Calculated properties

[ωB97X] SrBa3O4 in Pm-3m: calculated bandgap energy = 8.39 eV
[hybrid DFT (HSE06)] MgLi2Br4 in Cmmm, strained +2.25% in shear between [100] and [001]: average nearest-neighbour interatomic distance = 2.681 angstrom, minimum first-shell distance around Li = 2.720 angstrom, longest Li–neighbour distance in the first coordination sphere = 2.782 angstrom
[DFT (LDA)] Sn5S2Se3 in I4/mmm: average volume per atom = 24.6 Å³/atom
[r2SCANh] ZnHgC4N4Se3S in P1: average volume per atom = 22.0 Å³/atom
[PET-OMAD-S (machine-learned potential)] PdRh2Hf in P4/mmm (remark: without LO-TO splitting): maximum zone-center phonon frequency (no LO-TO splitting) = 215 cm^-1
[WC] Pt in Fm-3m, +1% biaxial strain in the (110) plane: electronic DOS in a window of about ±0.2 eV centered on the Fermi energy = 1.796 states/eV per atom, ⟨v_F⟩ = 4.291 10⁵ m/s, direction-averaged Drude plasma frequency = 8.713 eV, ⟨ρλ⟩ (orientational average) = 3.517 10⁻¹⁶ Ω m², strain energy = 3.331 meV/atom, mean in-plane stress (negative in compression) = 3.627 GPa [measured: unstrained Pt (Fm-3m): plasma energy = 6.6 eV (300 K, infrared Drude fit)]
[DFT (r2SCAN)] CuV in Pm-3m, in the unit cell of VRu: electronic DOS in a window of about ±0.2 eV centered on the Fermi energy = 0.841 states/eV per atom, ⟨v_F⟩ = 2.027 10⁵ m/s
[PET-OMat-S (machine-learned potential)] Zn4SnSe5 in Imm2: formation energy from the elements = -0.58 eV per atom
[DFT (PBEsol)] Au3PtSr2 in R-3m: elastic tensor component C33 = 160.6 GPa, elastic tensor component C44 = 39.35 GPa, Poisson's ratio ν_H in the Hill approximation = 0.368, polycrystalline P-wave velocity = 3.258 km/s, polycrystalline shear wave velocity = 1.488 km/s, Debye temperature from elastic constants = 180.3 K
[DFT (r2SCAN)] Ca2N2F in C2/c: lowest optical phonon frequency at Γ (imaginary shown as negative) = 143.8 cm^-1
[HISS] PrYO2 in R-3m: average volume per atom = 20.0 Å³/atom
[r2SCAN+SOC] Ti2CN in Pmmn: average volume per atom = 9.8 Å³/atom
[PET-MAD-S 1.6 (machine-learned potential)] Cs5H3F2 in C2/m, (001) biaxial strain, ε = +1.2%: strain energy = 0.755 meV/atom, mean in-plane stress (negative in compression) = 0.328 GPa
[DFT (PBEsol)] Ba4TeO3 in Pm-3m: bulk modulus B = 49 GPa
[SCAN] GaK4I5 in I4 (remark: doubtful: it includes the strain energy of another functional's geometry): formation energy from the elements = -1.52 eV per atom
[DFT (PBEsol)] GeSi3O8 in P2/m (remark: without LO-TO splitting): maximum zone-center phonon frequency (no LO-TO splitting) = 944 cm^-1
[rVV10] AlGeTe3 in P-31m (remark: doubtful): reciprocal of the direction-averaged inverse hole effective mass = 0.543 m_e
[PBEsol+SOC] FeInF6 in P-1, -1.5% uniaxial deformation along [11-20]: largest on-site spin moment = 4.148 μB, largest orbital moment magnitude on any atom = 0.013 μB
[MS1] MoSi2-type PdTi2: electronic DOS in a window of about ±0.2 eV centered on the Fermi energy = 0.577 states/eV per atom, ⟨v_F⟩ = 4.526 10⁵ m/s
[optB88-vdW] NbLaCa2O6 in R3, P = 8 GPa: calculated bandgap energy = 3.75 eV
[SevenNet-0 (machine-learned potential)] FeVO3 in R3: lowest optical phonon frequency at Γ (imaginary shown as negative) = 73.51 cm^-1
[AM05] L21 AlCo2Mn: ⟨v_F⟩ = 1.492 10⁵ m/s, spin polarisation near the Fermi level = 76.31 %, largest on-site spin moment = 2.607 μB
[hybrid DFT (HSE06)] CdSrOTe in P6_3mc, in the unit cell of SrZnOTe: calculated minimum direct energy gap = 2.304 eV
[DFT (PBEsol)] AlCoPtZr in F-43m (remark: not the ground state): formation energy from the elements = -0.73 eV per atom
[hybrid DFT (HSE06)] RbPbTlBr6 in P312: formation energy from the elements = -1.07 eV per atom
[MACE-MPA-0 (machine-learned potential)] LiIrSe2 in P-3m1: average volume per atom = 18.8 Å³/atom
[TPSS] Pd5NiHf3Mg3 in Cmm2, P = 8 GPa: electronic DOS in a window of about ±0.4 eV centered on the Fermi energy = 0.619 states/eV per atom
[BLYP] ZnPd4La in F-43m: electronic DOS in a window of about ±0.2 eV centered on the Fermi energy = 0.408 states/eV per atom
[DFT (PBEsol)] Ga5N3As2 in R3m (remark: without LO-TO splitting): maximum zone-center phonon frequency (no LO-TO splitting) = 624 cm^-1
[DFT (r2SCAN)] Ta2PtPd in Cmmm, +1% biaxial strain in the (001) plane (remark: without LO-TO splitting): maximum zone-center phonon frequency (no LO-TO splitting) = 192 cm^-1
[DFT (r2SCAN)] Lu4O4H3F in Pm (remark: doubtful): CBM effective mass = 1.53 m_e
[AM05] NiAuTe2 in R-3m: formation energy from the elements = -0.07 eV per atom